With TPSS, we obtain for 4H-ZnS (space group P63mc) (started as P63mc) (remark: doubtful: it includes the strain energy of another functional's geometry) an energy relative to the R3m (form 1) phase of 0.070 meV/atom.
With DFT-PBEsol, we obtain for Hf3SnO8 (space group Cmmm) a theoretical band gap of 2.1 eV.
With revPBE+D3(BJ), we obtain for high tridymite (silica) (+4.5% [1-100]/[11-20] shear strain) (remark: doubtful) a harmonic mean of the directional hole effective masses of 1.520 m_e.
With PBE+U, we obtain for MgCd2Zn3Se6 (space group P31m, trigonal) a harmonic mean of the directional hole effective masses of 0.358 m_e.
Calculations on an isolated sheet of indium monotelluride (keeping the InSe lattice) with CHGNet 0.3.0 (machine-learned potential) (remark: without LO-TO splitting) yield a highest Γ-point phonon frequency of 148 cm^-1.
With DFT-r2SCAN, we obtain for an isolated sheet of niobium dioxide an electronic density of states near the Fermi level (within about 0.2 eV) of 0.713 states/eV per atom.
Calculations on PbHF (space group F-43m, cubic) with DFT-PBE (remark: doubtful) yield a lowest optical phonon frequency at Γ (imaginary shown as negative) of 106.5 cm^-1.
With DFT-PBEsol, we obtain for LuGe2 (space group Cmmm) (+2% biaxial strain in the (100) plane) an electronic density of states near the Fermi level (within about 0.2 eV) of 0.363 states/eV per atom, a strain energy of 6.574 meV/atom and a ⟨σ_∥⟩ (tension positive) of 2.659 GPa.